Computed values

Calculations on the KMoPO₅Cl(100) surface (space group P4/nmm) (6.4 Å film) with r2SCAN+SOC yield an electron affinity (EA) of 3.55 eV.
With HSE06, we obtain for the Cu₂HfS₃(110) surface (space group C2/m) (7.2 Å film) an electron affinity (EA) of 3.98 eV.
Calculations on the SrMnZrN₃(010) surface (space group P2₁/m) (9.9 Å film) with HSE06 (remark: doubtful) yield an electron affinity (EA) of 2.45 eV.
With r²SCAN, we obtain for the Cu₂HgGeS₃Te(010) surface (space group Cm) (4.0 Å film) an electron affinity (EA) of 4.32 eV.
Calculations on the (11-20) surface of CsGaBiH (space group P3m1) (11.3 Å film) with PBEsol yield an electron affinity (EA) of 2.52 eV.
With HSE06, we obtain for the Cs₂AsF₅(100) surface (space group I4mm) (13.2 Å film) an electron affinity (EA) of 1.17 eV.
Calculations on the NaAg₂Cl₃(100) surface (space group I4/mmm) (3.9 Å film) with HISS yield an electron affinity (EA) of 3.00 eV.
Calculations on a nanosheet of LaHCl₂ (space group R3m) (2 layers) with r2SCAN+D3(BJ)-ATM+SOC yield an electron affinity (EA) of 3.25 eV.
With LDA, we obtain for the (110) surface of CaBiO2I (space group Cmcm) (20.9 Å film) an electron affinity (EA) of 2.79 eV.
Calculations on the SrIrCoO₆(11-20) surface (space group P312) (10.1 Å film) with r²SCAN (remark: doubtful) yield an electron affinity (EA) of 5.96 eV.
With r²SCAN, we obtain for the (100) surface of In4GaAs4Sb (space group I-4m2) (8.6 Å film) an electron affinity (EA) of 3.99 eV.
With HSEsol+SOC, we obtain for the ordered Sr₀.₅Ca₁.₅Ge(110) surface (space group Pmc2₁) (12.8 Å film) an electron affinity (EA) of 2.03 eV.